Calculated properties

Crystal & Symmetry & Theory & Remark & Result & experiment \\
\hline
Os/InAs(110) Schottky junction & - & r²SCAN with HSE06 band edges & this method failed a lab check: a barrier's change between two contacts on one III–V crystal; this method failed a lab check: a barrier's change between two nitrides or other such compounds on Si or Ge & Schottky barrier Φ_n -0.834 eV; Schottky barrier Φ_p 1.08 eV & - \\
P3221 SiO2(01-11) on I-42d CdSnP2(110) & - & r²SCAN+rVV10 with HSE06 band edges & - & valence band offset (SiO2 relative to CdSnP2) -3.68 eV; conduction band offset (SiO2 relative to CdSnP2) 2.99 eV & - \\
P6/mmm YCu5(10-10) on Fm-3m HfO2(111) & - & r²SCAN+rVV10 & - & shortest nearest-neighbor distance across the interface 2.06 Å; interface dipole 0.0128 eV & - \\
Hf(0001) [P6_3/mmc]/SrTiO3(100) [Pm-3m] stack & - & r²SCAN+rVV10 & - & shortest nearest-neighbor distance across the interface 2.14 Å; interface dipole 0.652 eV & - \\
TaN(100) [Fm-3m]/NaF(100) [Fm-3m] stack & - & r²SCAN+rVV10 & this method failed a lab check: work of separation & work of separation per unit area 1.45 J m-2 & - \\
BeO10Si2Zn4 & P2_1 & DFT (r2SCAN) & - & net magnetic moment μ 0.00 μ_B/atom & - \\
a-HfO2 with a PtSn overlayer & - & DFT (r2SCAN) & a learned potential made the glass & work function Φ of the detached electrode 4.34 eV; W_sep (unrelaxed) 0.583 J m-2 & - \\
W(100) [Im-3m]/Sc3InN(100) [Pm-3m] stack & - & r²SCAN+rVV10 & - & work of separation per unit area 5.51 J m-2; shortest nearest-neighbor distance across the interface 2.12 Å; contact potential difference V_CPD 1.12 eV & - \\
La2Zr2O7(110) [Fd-3m] on an AgAlS2(110) [I-42d] substrate & - & r²SCAN+rVV10 with HSE06 band edges & - & valence band offset (La2Zr2O7 relative to AgAlS2) -1.23 eV; conduction band offset (La2Zr2O7 relative to AgAlS2) 1.13 eV & - \\
Ir4Zn2GaAl & P4/mmm & r²SCAN+rVV10 & - & W_ad on Cu(111) (r²SCAN+rVV10) 3.77 J m-2 & - \\
O2Si & P6_1 & DFT (r2SCAN) & - & B_0 24 GPa & O2Si (amorphous, fused quartz): bulk modulus = 36.9 GPa (293 K) \\
ThIr5(0001) [P6/mmm]/TaBO4(110) [I4_1/amd] stack & - & r²SCAN+rVV10 & - & shortest nearest-neighbor distance across the interface 2.26 Å & - \\
MgO(100) [Fm-3m]/Ca2Si(100) [Pnma] stack & - & r²SCAN+rVV10 & - & work of separation per unit area 0.507 J m-2; shortest nearest-neighbor distance across the interface 2.37 Å; interface dipole -0.511 eV & - \\
La2Zr2Cu2O & I4/mmm & DFT (r2SCAN) & - & average volume per atom 20.7 Å3/atom & - \\
C-ended WC(0001) with an Os(0001) overlayer & - & r²SCAN+rVV10 & - & interface separation energy 6.42 J m-2; interfacial work of adhesion (bounded above by 2γ of the metal) 6.42 J m-2; wetting angle θ 40.3 °; interlayer distance at the interface 1.46 Å & - \\
Ni(001) on WO3(−101) (monoclinic tungsten trioxide structure) & - & r²SCAN+rVV10 & this method failed a lab check: a work of adhesion's change between two substrates & interface separation energy 1.07 J m-2; interfacial work of adhesion (bounded above by 2γ of the metal) 1.07 J m-2; wetting angle θ 129 ° & - \\
LaZn(100) [Pm-3m]/SrSnO3(101) [Pnma] stack, coincidence cell 2 & - & r²SCAN+rVV10 & - & shortest nearest-neighbor distance across the interface 2.01 Å; interface dipole 0.513 eV & - \\
I4/mmm MoSi2(001) on P-31m Li2ZrF6(10-10) & - & r²SCAN+rVV10 with HSE06 band edges & this method failed a lab check: a barrier's change between two metals on one substrate & Schottky barrier Φ_n 2.83 eV; Schottky barrier Φ_p 6.15 eV & - \\
Li2Se(111) [Fm-3m]/SrSe(100) [Fm-3m] stack & - & r²SCAN+rVV10 & - & work of separation per unit area 0.424 J m-2; shortest nearest-neighbor distance across the interface 2.58 Å; interface dipole -0.0158 eV & - \\
Ti5Se4(100) [I4/m]/AlGaN2(010) [Pmc2_1] [wurtzite (10-10)] stack & - & r²SCAN+rVV10 & - & shortest nearest-neighbor distance across the interface 2.03 Å; interface dipole -1.16 eV & - \\
Pt3Ge(101) [I4/mcm]/MgO2H2(0001) [P-3m1] stack & - & r²SCAN+rVV10 & - & shortest nearest-neighbor distance across the interface 2.54 Å; interface dipole 1.01 eV & - \\
ZnSe(110) [F-43m]/AlAs(110) [F-43m] stack & - & r²SCAN+rVV10 & - & work of separation per unit area 1.53 J m-2; shortest nearest-neighbor distance across the interface 2.40 Å; interface dipole -0.109 eV & - \\
Nb3In & Pm-3n & DFT (r2SCAN) & - & density ρ 8.75 g/cm3; energy above the convex hull of competing phases 33 meV atom⁻¹; cohesive energy E_c 5.48 eV atom⁻¹; total density of states (TDOS) at E_F 1.62 per eV per atom & - \\
AuSn4(010) [Ccce]/CdS(10-10) [P6_3mc] interface & - & r²SCAN+rVV10 with HSE06 band edges & this method failed a lab check: a barrier's change between two metals on one substrate & Schottky barrier Φ_n 0.183 eV; Schottky barrier Φ_p 2.01 eV & - \\
LaLuO3(100) [Pnma]/ZnGa2O4(110) [Fd-3m] stack & - & r²SCAN+rVV10 & - & work of separation per unit area 2.58 J m-2; shortest nearest-neighbor distance across the interface 1.86 Å; interface dipole -1.88 eV & - \\
PbSb2O6(10-11) [P-31m]/Al2TiO5(010) [Cmcm] stack & - & r²SCAN+rVV10 & - & work of separation per unit area 1.18 J m-2; shortest nearest-neighbor distance across the interface 1.82 Å; interface dipole -0.144 eV & - \\
In2Mg3N2S6Zn3 & Pca2_1 & hybrid DFT (HSE06) & - & calculated direct band gap 1.66 eV; calculated E_gap with SO coupling 1.65 eV & - \\
Mo(100) [Im-3m]/CaO(100) [Fm-3m] stack & - & r²SCAN+rVV10 & - & shortest nearest-neighbor distance across the interface 2.34 Å; interface dipole 3.00 eV & - \\
Pt2Si/Ge(100) Schottky junction & - & DFT (r2SCAN) & - & γ_int 0.573 J m-2 & - \\
InP0.75As0.25/In0.3125Al0.6875As0.9375P0.0625 heterostructure (substrate: InP(001)) & - & HSE06 + spin-orbit coupling & - & conduction band offset (In0.3125Al0.6875As0.9375P0.0625 relative to InP0.75As0.25) 0.622 eV; valence band offset (InP0.75As0.25 relative to In0.3125Al0.6875As0.9375P0.0625) 0.0159 eV; calculated band gap of InP0.75As0.25 1.09 eV; calculated band gap of In0.3125Al0.6875As0.9375P0.0625 1.73 eV & - \\
CuGaO4Zn2 & Pmn2_1 & DFT (PBEsol) & - & formation energy -1.34 eV atom⁻¹ & - \\
Al2O3(01-12) [R-3c] on an AlF3(01-12) [R-3c] substrate & - & r²SCAN+rVV10 with HSE06 band edges & - & valence band offset (Al2O3 relative to AlF3) 2.19 eV; conduction band offset (Al2O3 relative to AlF3) -0.365 eV & - \\